Computed values

boron substituting for silicon with added hydrogen close to the interface of SiO₂ with the (0001) and (000-1) faces of 4H-SiC, 3.7 Å into the 4H-SiC from its (0001) silicon-face interface with SiO₂ (interface 1)
functional: HSE06
remark: one site in one model; not checked against measurements
passivation reaction energy (negative if exothermic) exchanging atoms with H2 molecules (Fermi level at mid-gap of 4H-SiC): -0.52 eV

hydroxylated wurtzite ZnO(0001), with 5.6 bridging OH per nm², reaction O-H* + SnCl4 → O-SnCl3* + HCl (first ligand exchange), 1.08 nm² cell
functional: HSE06-D3(BJ)//r2SCAN+rVV10
remark: r2SCAN+rVV10 missed its lab check on barriers; other bonds change too; the polar slab has an unscreened field
activation barrier (from an intermediate): 1.56 eV
transition-state energy (relative to the separated reactants): -2.11 eV
reverse barrier (from an intermediate): 1.15 eV
overall barrier (largest rise from any state to a later one, desorption included): 2.19 eV